DFT results

Calculations on randomly placed Mo atoms on W sites in W (space group Im-3m) (12.0 per 100 lattice sites) with DFT-PBEsol yield a typical distance from Mo to the nearest Mo of 2.93 Å, a typical distance from Mo to the nearest W of 2.71 Å and a typical distance from W to the nearest W of 2.72 Å.